As measured, Ni2Si (Pnma) has a density of 7.23 g/cm³ (orthorhombic). DFT-r2SCAN gives orthorhombic dinickel silicide a calculated density of 7.56 g/cm3, a formation energy with respect to competing phases of -44 meV per atom, a cohesive energy of 5.19 eV atom⁻¹ and a total density of states (TDOS) at E_F of 0.47 per eV per atom.